DFT results

According to r2SCAN+U+rVV10, CuLa3O6 [P2/m, monoclinic] has a bulk elastic modulus of 134 GPa. According to DFT-r2SCAN, ZnTi3O [Cmcm, orthorhombic] has a clean-limit λ_L (r2SCAN, SOC-corrected where applicable) of 70 nm, a r2SCAN superconducting coherence length in the clean limit, including any spin-orbit correction of 528 nm, a λ × mean-squared phonon energy from r2SCAN (SOC correction included, if any) of 357 meV², a logarithmic moment ω_log of the Eliashberg spectral function at the r2SCAN level, after any spin-orbit correction of 23.9 meV and a pair-breaking current density in the absence of defects of 4 MA/cm². At the a learned potential, on a structure that the potential relaxed and DFT didn't level, Re2Tc2N [R-3m] shows a mean atomic volume of the structure optimised with a machine-learned potential and not with DFT of 12.49 Å³ per atom, a MLIP formation energy (MLIP-relaxed structure, no DFT relaxation) of -0.037 eV atom⁻¹ and a ΔE_MLIP vs. competing phases (MLIP-relaxed, not DFT-relaxed) of 62 meV per atom. At the Boltzmann equation in r2SCAN, with Y's mass set to 22 level, pyrochlore Y2Ge2O7 [Fd-3m] (temperature: 300, mass of: Y, mass: 22.0) shows a r2SCAN Boltzmann-transport lattice thermal conductivity κ_lat at 300 K, averaged over x, y and z, with the mass of one element artificially changed of 8.50 W m-1 K-1, a largest eigenvalue of κ_lat (r2SCAN, phonon BTE, T = 300 K, one element's mass altered) of 8.50 W m-1 K-1, a κ_lat along the lowest-conductivity axis (T = 300 K, BTE, r²SCAN, mass of one atomic species changed) of 8.50 W m-1 K-1, a ratio of maximum to minimum directional lattice thermal conductivity at 300 K from the Boltzmann transport equation with r2SCAN and an altered atomic mass for one element of 1.00, an orientationally averaged lattice thermal conductivity κ_l at 300 K with monoisotopic elements and mass substitution on one species (Peierls–Boltzmann equation, r2SCAN) of 8.58 W m-1 K-1 and a mean relative phonon linewidth at 300 K (BTE, r2SCAN, one element's mass changed) of 1.93 %. At the r2SCAN+rVV10 level, zinc-blende Ge0.5Si0.5 (temperature: 300) shows a maximum directional lattice thermal conductivity at 300 K from the Boltzmann transport equation with r2SCAN of 136.47 W m-1 K-1, a mean κ_lat at 300 K with no phonon–isotope scattering (r2SCAN phonon BTE) of 203.34 W m-1 K-1, a four-phonon scattering rate of heat-carrying phonons normalized to their total rate at 300 K (Boltzmann equation, r2SCAN functional) of 12.0 %, a phonon mean-free-path at a normalised accumulated thermal conductivity of 0.5 at 300 K (Peierls–Boltzmann equation, r²SCAN) of 848.6 nm, a κ_lat along the a axis at 300 K from the phonon Boltzmann equation in r2SCAN of 136.47 W m-1 K-1 and a component of the lattice thermal conductivity tensor along b at 300 K (DFT-r2SCAN, BTE) of 136.47 W m-1 K-1. According to DFT-r2SCAN, PtYSi3 [I4mm, tetragonal] has a theoretical density of 7.08 g cm⁻³, an energy relative to competing phases of 75 meV per atom, a cohesive energy E_c of 5.52 eV atom⁻¹ and a N(E_F) of 0.29 per eV per atom. According to Boltzmann equation in r2SCAN, Al2MgSiAs4 [I-42m, tetragonal] (temperature: 300) has a mean phonon thermal conductivity at 300 K calculated with the r2SCAN functional of 36.9 W m-1 K-1, a κ_lat along the lowest-conductivity axis (T = 300 K, BTE, r²SCAN) of 36.66 W m-1 K-1, a max-to-min anisotropy ratio of the phonon thermal conductivity at 300 K from r²SCAN BTE calculations of 1.02, a mean relative phonon linewidth at 300 K (BTE, r2SCAN) of 0.42 % and a coherence fraction κ_C/(κ_P + κ_C) at 300 K from r2SCAN BTE calculations of 0.21 %. At the DFT-r2SCAN level, the (101) surface of CoZnIn2 [P42/mnm] (no spin) shows a specific surface energy of 1.18 J/m2. According to r2SCAN+U, Mn2HF3 [Cmcm] has a calculated minimum direct band gap of 3.62 eV. At the DFT-r2SCAN level, the (110) surface of MgNb2Si2 [P4/mbm] shows a specific surface energy of 1.94 J/m2. At the DFT-r2SCAN level, InSbTeSe2 [R3m, rhombohedral] shows a heat of formation of -0.43 eV atom⁻¹. According to Boltzmann equation in r2SCAN, with Th's mass set to 45, Os4ThSb12 [Im-3, cubic] (temperature: 300, mass of: Th, mass: 45.0) has a mean relative phonon linewidth at 300 K (BTE, r2SCAN, one element's mass changed) of 7.87 %, a r2SCAN BTE 4ph share of heat-carrying phonon scattering at T = 300 K with mass substitution on one element of 17.3 % and a phonon mean free path at 50% cumulative lattice thermal conductivity at 300 K (BTE, r2SCAN, one element's mass changed) of 1.8 nm. At the DFT-r2SCAN level, TiBi2O5 [Cmc21, orthorhombic] shows a modulus of rigidity (G) of 39 GPa and a Young's modulus E of 88 GPa. At the ensemble Monte Carlo (on r2SCAN's valleys corrected by HSE06) level, MgInAlS4 [Imma] (bands: hse06, direction: fastest, kelvin: 300, field: 100, length: 50) shows a mean electron velocity over the first 50 nm of travel (E = 100 kV/cm) of 2.29 10⁷ cm/s and an electron drift mobility in the field direction from Monte Carlo simulation of 540 cm²/Vs. At the r2SCAN+U level, V5O6 [P-1, triclinic] shows a largest local moment of 1.99 Bohr magnetons, a magnetization of 0.00 T and an E(lowest non-FM order) − E(FM) of -200 meV per magnetic atom. According to DFT-r2SCAN, CuB2P5 [I-42m, tetragonal] has a theoretical density of 3.50 g cm⁻³, an energy relative to competing phases of 176 meV per atom and a cohesive energy E_c of 4.30 eV atom⁻¹.